Computed values

When tetragonal MgZr₃ [I4/mmm, tetragonal] (-1.5% biaxial strain in the (001) plane) is calculated with DFT (PBEsol), the lowest optical-branch frequency at the BZ center (negative for an imaginary mode) is 102.8 cm-1.

We ran DFT (PBEsol) on CuPO2 [I-42d] and found that its lowest optical-branch frequency at the BZ center (negative for an imaginary mode) is -603.9 cm-1.

When rhombohedral BeCd₄SeTe₄ [R3m, rhombohedral] is calculated with DFT (PBEsol), the lowest optical-branch frequency at the BZ center (negative for an imaginary mode) is 21.99 cm-1.

When Ta2AlC MAX phase [P63/mmc] (-1% biaxial strain in the (11-20) plane) is calculated with DFT (PBEsol), the lowest optical-branch frequency at the BZ center (negative for an imaginary mode) is 66.45 cm-1.